crystal & space group & system & theory & remark & result \\
\hline
I & Immm & r2SCAN structure, axes a < b < c & r2SCAN + Boltzmann transport with a constant mean free path & this method missed its lab check; without dispersion, so weakly bound layers or chains may lie too far apart; the lattice has imaginary phonons at 295 K in one or more functionals; a component's sign depends on the scattering that is assumed; so anisotropic that a polycrystal's value can lie far from the mean; numerically unsure, as it hardly conducts in one direction & weak-field ordinary Hall coefficient at 295 K with the magnetic field along the a axis 12.7 ×10⁻¹⁰ m³/C; ordinary Hall effect (OHE) coefficient in a weak b-axis magnetic field at 295 K (negative for electrons) 0.074 ×10⁻¹⁰ m³/C; ordinary Hall coefficient R$_{0}$ in the low-field limit (T = 295 K, H ∥ c, negative for electrons) 2.36 ×10⁻¹⁰ m³/C; ordinary R$_{H}$ at 295 K (low-field limit, directional average, negative if electron-like) 5.06 ×10⁻¹⁰ m³/C \\
gaseous Zn(OAc)2 & - & name: bis(acetato)zinc & binary-encounter-Bethe (BEB) theory on Hartree-Fock orbitals with an ωB97M-V threshold & not checked against measurements & σ$_{ion}$ (total, electron impact, 100 eV) 16.4 Å²; σ$_{ion}$ (total, electron impact, 200 eV) 14.2 Å²; σ$_{ion}$ (total, electron impact, 500 eV) 9.07 Å²; σ$_{ion}$ (total, electron impact, 1000 eV) 5.73 Å² \\
gaseous Mo(OEt)⁺ & - & quintet, cation of: ethoxomolybdenum & ωB97X-D3(BJ) & - & zero-point vibrational energy (ZPVE) 1.904 eV \\
amorphous In-Ga-Zn oxide (In:Ga:Zn = 1:2:1) & - & In atom (with a share of the trapped electrons; neighbours O at 2.07, 2.15, 2.41 and 2.58 Å; nearest metal Ga at 2.64 Å; 1.35 Å from the defect) at an O vacancy (charge 0; the missing O was bonded to 3 In and 1 Ga; nearest metals In at 1.3 Å, Ga at 2.0 Å, In at 2.4 Å, In at 2.5 Å and Zn at 3.1 Å) & HSE06 ΔSCF on r2SCAN geometries & not checked against measurements; a learned potential made the glass & In 3d XPS binding energy shift vs. the mean over In atoms in the defect-free film 0.12 eV \\
scission of CNH* into CN* and H* on the (100) face of the δ phase of Ni$_{2}$Si terminated by Ni (axes b < a < c) & - & - & optB88-vdW//rev-vdW-DF2 & the same calculation in rev-vdW-DF2 missed its lab check & barrier height from the adsorbed reactant to the transition state 0.92 eV \\
H-terminated 4H-SiC(0001) (one H per surface Si atom) & - & etch step (*C)3SiH + HF(g) → (*C)3SiF + H2(g) (HF replacing H), 0.98 nm² cell & transition-state theory on HSE06-D3(BJ)//r2SCAN+rVV10 & r2SCAN+rVV10 missed its lab check on barriers; on the hexagonally stacked one of this polytype's two terraces & common logarithm of the rate in s⁻¹ per empty site for crossing the barrier from the gas at 1 Torr and 25 °C -21.4; common logarithm of the rate in s⁻¹ per empty site for crossing the barrier from the gas at 1 Torr and 250 °C -10.8; common logarithm of the rate in s⁻¹ per empty site for crossing the barrier from the gas at 1 Torr and 600 °C -5.1; log10 of the rate constant in s⁻¹ for reaction from the adsorbed state at 25 °C -14.7 \\
layer of surface-bound OH on (021)-oriented ZrSi$_{2}$ with silicon termination (unit cell with c < a < b) & - & 0.92 nm² cell & rev-vdW-DF2 & not checked against measurements; the surface itself rearranges; at best metastable in rev-vdW-DF2; lies above a mixture of thinner and denser layers in rev-vdW-DF2; may be far too high, as forms that rebuild the surface were set aside & E$_{f}$ per adsorbate at 16.4 nm⁻² (average, referenced to H$_{2}$O(g) and H$_{2}$(g)) -1.02 eV \\
SiH2(NEt2)2 adsorbed on bare α-Al2O3(0001) & - & coverage 0.73 per nm², intact & r2SCAN+rVV10 & partly dissociated, with a bond stretched by over 18% & energy cost of deforming the surface to its adsorbed geometry 1.75 eV; adsorbate distortion energy 4.07 eV; interaction energy of the deformed adsorbate and surface -9.16 eV; nonlocal correlation contribution to the adsorption energy (dispersion) -0.80 eV \\